First-principles data

Crystal & Theory & Remark & top zone-centre optical mode [cm⁻¹] \\
\hline
wurtz-stannite copper zinc silicon sulfide & r²SCANh & without LO-TO splitting & 528 \\
orthorhombic CaMoO$_3$ & r²SCAN+U & without LO-TO splitting & 782 \\